At the MACE-MPA-0 (machine-learned potential) level, NbRuN [No. 129] shows a volume of 12.2 Å³ per atom.